At the GGA-PBEsol level, Bi2IrSc4 (space group C2/c) shows a D(E) averaged from about 0.4 eV below to about 0.4 eV above EF of 0.694 states/eV per atom.
At the GGA-PBEsol level, zinc replacing thallium in TlPdYb (space group P31m) (1/9 substitution) (remark: doubtful) shows a D(E) averaged from about 0.4 eV below to about 0.4 eV above EF of 3.836 states/eV per atom.
According to HSE, a neutral Cu vacancy in Sc5Cu2 (space group C2/c) (28-atom cell) has a D(E) averaged from about 0.4 eV below to about 0.4 eV above EF of 0.663 states/eV per atom.
At the r2SCAN+D4+SOC level, the (11-20) facet of In5N4P (space group R3m) (film 5.4 angstroms in thickness) shows a γ_surf of 1.3 J/m2.
At the DD-r2SCANH level, Sb substituting for As in In3AsSSe2 (space group Pmn21) (1 in 4) shows a computed largest energy gap near the Fermi level of 1.296 eV and a computed E_LUMO − E_HOMO of 1.296 eV.
At the r2SCAN-L level, Ni5Si3 (space group P63/mcm) shows a D(E) averaged from about 0.4 eV below to about 0.4 eV above EF of 0.371 states/eV per atom.
At the PBEsol+DMFT level, tin replacing germanium in GaFeGe (space group Fddd) (doped with 25% tin) shows a largest long-lived d-shell local moment in the paramagnetic state of 1.024 Bohr magnetons and a largest unscreened (instantaneous) d-shell local moment of 1.934 Bohr magnetons.
At the r²SCAN level, neutral antisite arsenic on the gallium sublattice (site 1 of 2) in AlGa2In3As6 (space group Pm) (24 atoms/cell) shows a mean outward relaxation of the nearest neighbours around the defect of 0.101 Å and a max. displacement of host atoms of 0.142 Å.
At the HSE level, vanadium replacing sulfur in MgBaS2O8 (space group R-3) (doped with 25% vanadium) shows a computed largest energy gap near the Fermi level of 3.828 eV, a computed E_LUMO − E_HOMO of 0.000 eV, a total spin magnetic moment of the cell of 1 Bohr magnetons and a maximum local spin moment of 0.350 Bohr magnetons.
At the GGA-PBEsol level, the (0001) surface of NiSnSb (space group R-3m) (14.1 Å film) shows a D(E) averaged from about 0.2 eV below to about 0.2 eV above EF of 0.576 states/eV per atom.
At the BEEF-vdW level, cadmium replacing tin in Sn2Ni9W (space group P4/mmm) (1/8 substitution) shows a D(E) averaged from about 0.4 eV below to about 0.4 eV above EF of 0.743 states/eV per atom.
According to r²SCAN, cadmium replacing calcium in InPdPtCa (space group F-43m) (1/8 substitution) has an a-axis length of 6.691 Å, an average bond length at the dopant site (8 nearest neighbors) of 2.779 Å and a per-atom volume change ΔV/V0 of -1.069 %.
At the MS1 level, the (110) facet of AuPd3Cr (space group C2/c) (film 8.6 angstroms in thickness) (remark: not the ground state) shows a workfunction of 4.7 eV.
At the MEAM (force field) level, Co5Ti (space group Cmmm) (remark: doubtful: it relaxed to a cell whose proportions differ from the given one's by over 8%) shows a lowest optical phonon frequency at Γ (imaginary shown as negative) of 158.8 cm^-1.
According to r²SCAN, Ag2CuNi4Co5 (space group Cm) has a net spin moment of 1.0 μ_B/atom.
According to GGA-PBEsol, the (101) facet of Hf5Te4 (space group I4/m) (film 14.1 angstroms in thickness) has a D(E) averaged from about 0.2 eV below to about 0.2 eV above EF of 0.641 states/eV per atom.
At the HSE level, the (001) facet of AlAu (space group P4/nmm) (film 21.0 angstroms in thickness) shows a D(E) averaged from about 0.2 eV below to about 0.2 eV above EF of 0.220 states/eV per atom.
At the GGA-PBEsol level, the (010) facet of Nb2Cu3O8 (space group P-1) (film 9.6 angstroms in thickness) (remark: not the ground state) shows a net spin moment of 0.1 μ_B/atom.
According to GGA-PBEsol, the (100) surface of LaPdGe2Si (space group I4mm) (6.7 Å film) has a workfunction of 4.0 eV.
According to r²SCAN, Pb substituting for Rh in ScZnRhO4 (space group Imma) (1 in 4) has an a-axis length of 6.197 Å, a lattice constant b of 6.199 Å, a c lattice constant of 8.598 Å, an average bond length at the dopant site (6 nearest neighbors) of 2.319 Å and a per-atom volume change ΔV/V0 of 4.122 %.
At the r2SCAN-L level, neutral antisite copper on the zinc sublattice in Zn2Cu2Mg3P4 (space group P-3m1) (33 atoms/cell) shows a D(E) averaged from about 0.4 eV below to about 0.4 eV above EF of 0.111 states/eV per atom.
At the BEEF-vdW level, Ga8NiLa2 (space group Cmmm) shows a D(E) averaged from about 0.4 eV below to about 0.4 eV above EF of 0.433 states/eV per atom.
At the LDA level, Hf3La2O9 (space group I23) (remark: doubtful: it includes the strain energy of another functional's geometry) shows a ΔEf of -3.7 eV/atom.
At the GGA-PBEsol level, a (0001) thin film of Co (cobalt) (roughly 10 Å in thickness, outermost Co sites occupied by Fe) shows a workfunction of 5.1 eV.